First-principles data

PBEsol run on TiMoN2, thin film exposing the (10-10) face, approximately 7 Å thick, with C on the outermost N sites finished: avg. NN distance rNN = 2.071 Å, thickness between the outermost atoms = 6.172 Å, distance from a substituted site to the nearest host atom in the film = 2.032 Å